Simulation summary

otherwise clean InAs(110), reaction SH* → S* + H* (decomposition of an adsorbed fragment; the group's H moves to a surface As atom that is three or more bonds from its site, and its S atom bonds to a surface In atom that is two bonds from its site) at two bonded surface atoms (In-SH and As-H), 1.57 nm² cell by r2SCAN+rVV10 (remark: this method missed its lab check on barriers) -> activation barrier 0.92 eV, reverse barrier (from an intermediate) 0.04 eV
an O vacancy near the interface of amorphous Al2O3 on ZnO(11-20), 2.3 Å into the ZnO from interface 1, total charge 0, reaction: the O vacancy + H2 → 2 H on its cations by HSE06 (remark: one path at one site in one model; more than one step, with one saddle converged; not checked against measurements) -> forward barrier 0.27 eV, reverse barrier 1.46 eV
monoclinic HfO2 (space group P21/c), W-La pair (W_{Hf}–La_{Hf}), charge -2, spin 3/2, about C1 symmetry, nucleus: Hf with 7 O at 2.01 to 2.25 Å, 3.87 Å from the atom with the most spin by PBEsol on HSE06 geometries (remark: hardly checked against measurements for such a metal; the isotropic part lacks core polarization) -> isotropic ¹⁷⁷Hf hyperfine coupling a 6.21 MHz, axial ¹⁷⁷Hf hyperfine coupling b (A∥ = a + 2b) -0.52 MHz
the aqueous cleavage of the Si-Si bond of SiH(SiH3)2-SiH3 (a cluster model of silicon) by OH⁻, 6 further explicit waters, etchant at 1 mol/L, associative path by PBE0-D3(BJ)/SMD//B3LYP-D4 (remark: this method missed its lab check) -> Gibbs energy of the product complex relative to the separated reactants (25 °C) -40.0 kJ/mol